Simulation summary

Within r2SCAN (VASP, relaxed), S for Ge in plane 1 (site 3, with 1 Ge and 3 Si as neighbours) at a contact of amorphous Ti0.50(Si,Ge)0.50 on Si0.5Ge0.5, sample 15 is found to have a segregation energy relative to the bulk of -1.77 eV, a change in n-type Schottky barrier height of -0.507 eV and a ΔV on dopant incorporation of -0.00221 Å3.

Within HSE06 + SOC, sample 2 of Si0.5Ge0.5 contacted by amorphous Ti0.33(Si,Ge)0.67 with the Si atom at site 1 of plane 2 (adjacent to 2 Ge and 2 Si) replaced by Ga is found to have a segregation energy relative to the bulk of -0.135 eV and a change in n-type Schottky barrier height of 0.323 eV.

Within r2SCAN (VASP, relaxed), a-Ti0.50(Si,Ge)0.50/Si0.5Ge0.5 contact sample #9 with As_Ge at film site #8 (6 Ti + 1 Ge coordination) is found to have a segregation energy relative to the bulk of -1.45 eV, a change in n-type Schottky barrier height of 0.047 eV and a ΔV on dopant incorporation of 2.88 Å3.

Within PET-MAD (a learned potential, unrelaxed), In substituting for Si in plane 2 (site 4, 4 Si neighbors) at the a-Ti0.33Si0.67/Si interface, sample 3 is found to have a segregation energy relative to the bulk of -0.437 eV.

Within PET-MAD (a learned potential, unrelaxed), As substituting for Si in atomic layer 2 of the interface between amorphous Ti0.62Si0.38 and Si (site 4, coordinated by 1 Ti and 4 Si, sample 2) is found to have a segregation energy relative to the bulk of 0.123 eV.